Calculated properties

RPBE gives Cl at the Σ13 (431) symmetric tilt grain boundary about [-111] in bcc Mo (one solute atom per 1.01 nm²) (remark: only its sign in r2SCAN was checked against measurements) a Δ(2γ_int) per solute atom in the Rice-Wang model, solute at its most stable site on either fracture surface (negative = embrittling) of -4.96 eV. r2SCAN predicts that zirconium at the Σ5 (310)[001] symmetric tilt grain boundary in fcc copper (one solute atom per 0.81 nm²) (remark: only its sign was checked against measurements) has a Δ(2γ_int) per solute atom in the Rice-Wang model, solute at its most stable site on either fracture surface (negative = embrittling) of 1.12 eV and a ΔW_sep (solute at its lowest-energy fracture-surface site) of 0.22 J m⁻².